Calculated properties

Calculations on Ag3Sn (0001) (P63/mmc, hexagonal) (film 9.5 angstroms in thickness) with DFT (LDA) (remark: doubtful) yield a work function Φ of 4.7 eV.

Calculations on a (001) film of ScHfAg (about 12 Å thick ({001} on the underlying tetragonal axes)) with hybrid DFT (HSE06) yield a work function Φ of 3.7 eV.

Calculations on CoFe3 (100) (P4/nmm, tetragonal) (film 5.6 angstroms in thickness) with DFT-PBEsol yield a work function Φ of 4.1 eV.

With DFT-PBEsol, we obtain for CoPd (10-10) (P-3m1, trigonal) (film 9.1 angstroms in thickness) a work function Φ of 4.9 eV.

With hybrid DFT (HSE06), we obtain for LuO4W (010) (P2/c, monoclinic) (film 16.4 angstroms in thickness) a work function Φ of 3.5 eV.

With HSE12, we obtain for the (101) surface of FeBi2 (I4/mcm) (6.5 Å film) (remark: doubtful) a work function Φ of 4.0 eV.

Calculations on AlCuMnPt (110) (F-43m, cubic) (film 4.2 angstroms in thickness) with PBEsol+SOC yield a work function Φ of 4.5 eV.

With DFT (r2SCAN), we obtain for the (100) surface of PuOs2Si2 (I4/mmm) (4.1 Å film) (remark: doubtful) a work function Φ of 4.4 eV.

With DFT (LDA), we obtain for Ni3Pt (11-20) (R-3m, rhombohedral) (film 3.9 angstroms in thickness) a work function Φ of 4.7 eV.

With WC, we obtain for HfSe2SnTe2 (100) (C2/m, monoclinic) (film 6.2 angstroms in thickness) a work function Φ of 5.6 eV.

With vdW-DF3-opt2, we obtain for Mo4PtTa5 (110) (P4/mmm, tetragonal) (film 4.6 angstroms in thickness) a work function Φ of 4.7 eV.

With DFT (r2SCAN), we obtain for CrIr5V4 (110) (P4/mmm, tetragonal) (film 7.6 angstroms in thickness) a work function Φ of 4.9 eV.

With DFT (r2SCAN), we obtain for a (11-20) film of NiSn (about 14 Å thick) a work function Φ of 4.6 eV.

Calculations on a (110) slab of Au4Ca5Pd (thickness of about 8 Å, with substitution of the outermost Au by Ag) with DFT-PBEsol yield a work function Φ of 3.1 eV.

Calculations on a (100) slab of Pt7Rh3 (approx. thickness: 14 Å, orientation: {110} (parent cubic basis), substitution: Ru for outermost Pt) with DFT (r2SCAN) (remark: doubtful) yield a work function Φ of 4.4 eV.

With DFT-PBEsol, we obtain for GeMo4Si2V (101) (I4/mcm, tetragonal) (film 4.3 angstroms in thickness) a work function Φ of 4.5 eV.

With hybrid DFT (HSE06), we obtain for MgRhRuZr (110) (F-43m, cubic) (film 8.9 angstroms in thickness) a work function Φ of 4.1 eV.

Calculations on Ag4Au5Ge (101) (P4/mmm, tetragonal) (film 8.6 angstroms in thickness) with r2SCAN+SOC yield a work function Φ of 4.6 eV.

With vdW-DF3-opt1, we obtain for LaNi4Y2Zn2 (010) (C2/m, monoclinic) (film 6.2 angstroms in thickness) a work function Φ of 3.6 eV.

Calculations on a (100) slab of PSiTa (~8 Å thick, indexed on the ordered crystal's axes) with mBEEF yield a work function Φ of 4.8 eV.

Calculations on AgRh2Si (110) (P4/mmm, tetragonal) (film 8.1 angstroms in thickness) with r2SCAN+SOC yield a work function Φ of 4.8 eV.

Calculations on MgRu2Ta (110) (Fm-3m, cubic) (film 6.6 angstroms in thickness) with DFT (r2SCAN) yield a work function Φ of 4.5 eV.

Calculations on Cu2Hf3PtZn3 (10-10) (P-62m, hexagonal) (film 5.9 angstroms in thickness) with GAM yield a work function Φ of 3.5 eV.

Calculations on a (001) slab of Ge4Ir2Ni (film thickness ~11 Å, plane indexed on the ordered lattice, Co replacing the outermost Ir atoms) with hybrid DFT (HSE06) yield a work function Φ of 4.7 eV.

With DFT (r2SCAN), we obtain for a (100) slab of AlRu4Ti3 (approx. thickness: 9 Å, orientation: {110} (parent cubic basis), substitution: Ag for outermost Al) a work function Φ of 4.6 eV.

With BEEF-vdW, we obtain for Cu2Pt3 (10-10) (P-3m1, trigonal) (film 7.0 angstroms in thickness) a work function Φ of 5.3 eV.

Calculations on Al4CoRh5 (110) (P4/mmm, tetragonal) (film 4.2 angstroms in thickness) with DFT (r2SCAN) yield a work function Φ of 4.8 eV.

Calculations on AsCuFSr (101) (P4/nmm, tetragonal) (film 11.0 angstroms in thickness) with DFT (r2SCAN) yield a work function Φ of 2.9 eV.

With DFT (LDA), we obtain for Ir2Si2Sr (100) (I4/mmm, tetragonal) (film 12.3 angstroms in thickness) a work function Φ of 4.2 eV.

Calculations on Heusler CuRh2Sn (110) (Fm-3m, cubic) (film 8.7 angstroms in thickness) with DFT (LDA) yield a work function Φ of 5.0 eV.

With DFT-PBEsol, we obtain for FPRuSr (100) (P4/nmm, tetragonal) (film 6.0 angstroms in thickness) a work function Φ of 3.7 eV.

With r2SCAN+rVV10, we obtain for Co2Ti3 (110) (P4/mmm, tetragonal) (film 6.2 angstroms in thickness) (remark: doubtful) a work function Φ of 4.2 eV.